DFT results

Q: What does DFT-HSE06 give for CsRbAu₂Br₂F₄ [#8] (remark: doubtful)?
A: The me* is 6.59 m_0.

Task: estimate the SevenNet-l3i5 (machine-learned potential) result for Rb₂BaSrSb₂ [#115] (remark: without LO-TO splitting).
Answer: maximum zone-center phonon frequency (no LO-TO splitting) 82 cm-1

Q: What does DFT-PBEsol give for AlGaSe₅ [#82] (at 0.5 GPa)?
A: The low-frequency dielectric constant is 20.7.

Q: What does r²SCAN+D3(BJ)-ATM give for KBr₂ [#166]?
A: The calculated VBM–CBM gap is 2.15 eV.

Q: What does OFR2 give for MgZn₅S₄Te₂ [#8] (remark: doubtful: it includes the strain energy of another functional's geometry)?
A: The heat of formation is -0.81 eV/atom.

Task: estimate the DFT-r2SCAN result for Sc2AlN3 [P-3m1].
Answer: wavenumber of the lowest-lying optical phonon at the Brillouin zone centre (negative if imaginary) 186.3 cm-1, average κL at room temperature 21.58 W m-1 K-1, κL (⊥ c, 300 K) 21.45 W m-1 K-1, κL,c(300 K) 21.82 W m-1 K-1 and average lattice thermal conductivity of the isotopically pure crystal at room temperature 21.58 W m-1 K-1

Q: What does DFT-r2SCAN give for BeZnSTe [#160] (uniaxially strained by +0.8% along [0001])?
A: The energy relative to the unstrained structure is 0.521 meV atom⁻¹ and the uniaxial normal stress (compression negative) is 0.975 GPa.

Task: estimate the PET-OMat-S (machine-learned potential) result for W₃NbMo₂Ru₃Ni₃ [#2].
Answer: Hill shear modulus 104.2 GPa, Young's modulus (Voigt–Reuss–Hill average) 275.0 GPa, maximum phonon frequency at Γ (simulation cell) 252.0 cm-1, mixing enthalpy with respect to Pmmm WMoRuNi and Pmmm WNbRuNi -0.777 meV atom⁻¹, νH 0.319 and longitudinal sound speed in the polycrystalline material 5.543 km s⁻¹